First-principles data

Compound & Space group & System & Functional & Remark & E_vac − E_CBM [eV] \\
\hline
ordered SnS₁.₅Te₀.₅ (110) & No. 44 & 10.9 Å film & revPBE+D3(BJ) & - & 5.23 \\
BiSbSTe₂ & No. 160 & ultrathin sheet, 2 layers & PBEsol+D3(BJ) & doubtful & 3.88 \\